First-principles data

formula, case, theory, remark, total electron-impact ionization cross section at 50 eV [Å²], total electron-impact ionization cross section at 70 eV [Å²], total electron-impact ionization cross section at 100 eV [Å²], total electron-impact ionization cross section at 200 eV [Å²], total electron-impact ionization cross section at 500 eV [Å²], total electron-impact ionization cross section at 1000 eV [Å²]
gaseous Hf(NEtMe), name: (ethylmethylamido)hafnium, binary-encounter-Bethe (BEB) theory on G0W0 levels//ωB97X-D3(BJ), not checked against measurements, 18.5, 18.7, 17.6, 13.4, 7.67, 4.61
gaseous Hf(OMe)2, name: dimethoxohafnium, binary-encounter-Bethe (BEB) theory on G0W0 levels//ωB97X-D3(BJ), not checked against measurements, 15.0, 15.5, 15.0, 11.9, 7.05, 4.29
gaseous SnH2(NMe2), name: (dimethylamido)dihydridotin, binary-encounter-Bethe (BEB) theory on G0W0 levels//ωB97X-D3(BJ), not checked against measurements, 13.6, 13.9, 13.2, 10.1, 5.73, 3.43
gaseous TiMeCl, name: chloro(methyl)titanium, binary-encounter-Bethe (BEB) theory on G0W0 levels//ωB97X-D3(BJ), not checked against measurements, 11.1, 11.5, 11.0, 8.63, 5.03, 3.04
gaseous HfS, name: hafnium monosulfide, binary-encounter-Bethe (BEB) theory on G0W0 levels//ωB97X-D3(BJ), not checked against measurements, 10.8, 10.4, 9.46, 6.88, 3.80, 2.25
gaseous RhCp(C2H4)2, name: (cyclopentadienyl)bis(ethylene)rhodium, binary-encounter-Bethe (BEB) theory on G0W0 levels//ωB97X-D3(BJ), not checked against measurements, 30.5, 31.8, 30.7, 24.2, 14.2, 8.57
gaseous GeEt3, name: triethylgermanium, binary-encounter-Bethe (BEB) theory on G0W0 levels//ωB97X-D3(BJ), not checked against measurements, 22.0, 22.8, 21.7, 16.7, 9.54, 5.72
gaseous TaCl2(OMe), name: dichloro(methoxo)tantalum, binary-encounter-Bethe (BEB) theory on G0W0 levels//ωB97X-D3(BJ), not checked against measurements; spin-contaminated, 16.4, 17.1, 16.4, 12.8, 7.46, 4.50
gaseous Co(CO)(NO)(thf), name: carbonyl(nitrosyl)(tetrahydrofuran)cobalt, binary-encounter-Bethe (BEB) theory on Hartree-Fock orbitals with an ωB97M-V threshold, "not checked against measurements; its ionization threshold is unsure; Hartree-Fock's electronic state differs from DFT's, so it's rougher; spin-contaminated", 16.3, 18.3, 18.7, 16.2, 10.2, 6.40
gaseous Co(CO)(NO)(NMe3), name: carbonyl(nitrosyl)(trimethylamine)cobalt, binary-encounter-Bethe (BEB) theory on G0W0 levels//ωB97X-D3(BJ), not checked against measurements; spin-contaminated, 19.8, 21.7, 22.0, 18.7, 11.8, 7.38
gaseous RuH(PF3), name: hydrido(trifluorophosphine)ruthenium, binary-encounter-Bethe (BEB) theory on G0W0 levels//ωB97X-D3(BJ), not checked against measurements, 12.6, 13.7, 13.7, 11.6, 7.25, 4.51
gaseous WCl2(NH2), name: amidodichlorotungsten, binary-encounter-Bethe (BEB) theory on G0W0 levels//ωB97X-D3(BJ), not checked against measurements, 15.2, 15.7, 15.0, 11.6, 6.73, 4.05
gaseous TiF, name: titanium monofluoride, binary-encounter-Bethe (BEB) theory on G0W0 levels//ωB97X-D3(BJ), not checked against measurements, 5.72, 6.01, 5.95, 4.98, 3.11, 1.94
gaseous Zr(MeCp)2Me(OMe), name: methoxo(methyl)bis(methylcyclopentadienyl)zirconium, binary-encounter-Bethe (BEB) theory on G0W0 levels//ωB97X-D3(BJ), not checked against measurements, 42.2, 44.2, 42.7, 33.6, 19.6, 11.8
gaseous AlMe2(PH3), name: dimethyl(phosphine)aluminium, binary-encounter-Bethe (BEB) theory on G0W0 levels//ωB97X-D3(BJ), not checked against measurements, 16.0, 16.0, 14.8, 11.0, 6.14, 3.64
gaseous TiCl(NH2)2, name: diamidochlorotitanium, binary-encounter-Bethe (BEB) theory on G0W0 levels//ωB97X-D3(BJ), not checked against measurements, 12.6, 13.3, 12.9, 10.3, 6.10, 3.71
gaseous ReI4, name: rhenium tetraiodide, binary-encounter-Bethe (BEB) theory on G0W0 levels//ωB97X-D3(BJ), not checked against measurements, 28.5, 27.9, 25.5, 18.6, 10.3, 6.06
gaseous WFCl, name: chlorofluorotungsten, binary-encounter-Bethe (BEB) theory on G0W0 levels//ωB97X-D3(BJ), not checked against measurements; a ground state's spin is unsure, 9.61, 10.0, 9.75, 7.81, 4.65, 2.84
gaseous Ca(OH), name: hydroxocalcium, binary-encounter-Bethe (BEB) theory on G0W0 levels//ωB97X-D3(BJ), not checked against measurements, 6.95, 6.68, 6.08, 4.51, 2.55, 1.52
gaseous MoO(Me-amd)2, "name: bis(N,N'-dimethylacetamidinato)oxomolybdenum", binary-encounter-Bethe (BEB) theory on G0W0 levels//ωB97X-D3(BJ), not checked against measurements, 38.0, 40.1, 39.1, 31.2, 18.4, 11.2
gaseous Ge(dmamp)2, name: bis(1-dimethylamino-2-methyl-2-propoxo)germanium, binary-encounter-Bethe (BEB) theory on G0W0 levels//ωB97X-D3(BJ), not checked against measurements, 45.9, 48.5, 47.1, 37.3, 21.8, 13.2
gaseous ZnH(NiPr2), name: (diisopropylamido)hydridozinc, binary-encounter-Bethe (BEB) theory on G0W0 levels//ωB97X-D3(BJ), not checked against measurements, 21.6, 23.0, 22.6, 18.5, 11.3, 6.97
gaseous Co(SiH3), name: (silyl)cobalt, binary-encounter-Bethe (BEB) theory on G0W0 levels//ωB97X-D3(BJ), not checked against measurements, 8.77, 9.16, 9.02, 7.56, 4.80, 3.03
gaseous HfCl2(NEt2), name: dichloro(diethylamido)hafnium, binary-encounter-Bethe (BEB) theory on G0W0 levels//ωB97X-D3(BJ), not checked against measurements, 24.7, 25.7, 24.7, 19.3, 11.2, 6.72